Computed values

compound	space group	system	functional	result	measured
YGaF₆	Fm-3m	(001) face, 16.2 Å thick film	r2SCAN+D3(BJ)-ATM	VBM depth below vacuum 9.13 eV	-
rutile SnO2	P42/mnm	(101) surface, 5.3 Å film	r2SCAN+SOC	E_vac − E_CBM 6.10 eV	SnO2 (P42/mnm): electron affinity = 4.8 eV
TiSb	P213	-	MS2	average DOS within approximately ±0.4 eV of the Fermi level 0.582 states/eV per atom	-
NbAu2	P6/mmm	Li substituting for Au, 1 in 18	DFT (PBEsol)	average DOS within approximately ±0.4 eV of the Fermi level 0.364 states/eV per atom	-
Sr₂FeAs₂O₆	C2/m	-	HISS	calculated energy gap between occupied and unoccupied states 4.212 eV; maximum local spin moment 3.555 Bohr magnetons	-
RbGdTe4	P4/nbm	(100) surface, 13.5 Å film	TASK	total magnetic moment per atom 1.17 μB/atom	-
YCo₂Ga₂	P4/nmm	(100) face, 6.0 Å thick film	HSE06 hybrid DFT	calculated VBM–CBM gap 0.00 eV	-
Mg2GeO4	P-3m1	-	HSE06 hybrid DFT	enthalpy of formation -2.35 eV/atom	-
NiCu₃Al	Cm	-	r2SCAN meta-GGA	total magnetic moment per atom 0.07 μB/atom	-
ScPt₃Ga₃	R-3	(10-11) face, 11.0 Å thick film	r2SCAN meta-GGA	average DOS within approximately ±0.2 eV of the Fermi level 0.369 states/eV per atom	-
LiInF₃	P-1	-	HISS+SOC	calculated VBM–CBM gap 5.43 eV	-
nine-layer rhombohedral barium ruthenium trioxide	-	Se dopant on a Ru site (site 1 of 2), 1 out of 6	HSE06 hybrid DFT	average DOS within approximately ±0.4 eV of the Fermi level 0.124 states/eV per atom	-
Zr₆VGa₂	-	(10-10) film, thickness t ≈ 13 Å (ordered-cell indices), Al substitution at the outermost Ga sites	HISS	calculated VBM–CBM gap 0.00 eV	-
Ir₂PtNiAl₄	P4mm	Co dopant on an Ir site (8-fold site), 1 out of 8	r2SCAN meta-GGA	energy of substitution 1.06 eV	-
Bi5SbTe8S	Cm	-	r2SCAN+D3(BJ)	mean nearest-neighbour (NN) distance of tellurium for a coordination number of 3 3.111 Å; mean nearest-neighbour (NN) distance of sulfur for a coordination number of 3 2.769 Å	-
V₄InGaC₂	P-6m2	(11-20) face, 4.4 Å thick film	HSE06 hybrid DFT	vacuum work function 4.20 eV	-